Calculated properties

orthorhombic SrZrO3 (space group Pnma) (ε_[010] = -3%, uniaxial) was studied in r2SCAN, where its strain energy equals 10.35 meV atom⁻¹ and its stress along the uniaxial loading direction (positive for tension) equals -7.927 GPa.

Within MACE-MPA-0 (machine-learned potential), MgPtTiO4 (space group Imma) (+1% uniaxial strain along [001]) is found to have a strain energy of 0.180 meV atom⁻¹ and a stress along the uniaxial loading direction (positive for tension) of 0.519 GPa.

ScGa2AlO6 (space group R3) (-1.5% equibiaxial strain in (0001)) was studied in LDA, where its strain energy equals 6.642 meV atom⁻¹ and its half-trace of the in-plane stress tensor (compression negative) equals -7.497 GPa.

Within PET-OMat-S (machine-learned potential), HfTa2C2Si (space group P3m1) (applied [0001]–[1-100] shear of +4.5%) is found to have a strain energy of 4.878 meV atom⁻¹ and a shear stress of 3.230 GPa.